Computed values

An O atom (bonded to 1 In, 1 Ga and 1 Zn at 1.85 to 2.01 Å) in amorphous-phase InGaZnO₄ (pristine structure from quench run 1) was studied in LAK on r2SCAN geometries (remark: such values missed their lab check; a learned potential made the glass), where its NQCC C_Q for ¹⁷O equals 4.86 MHz.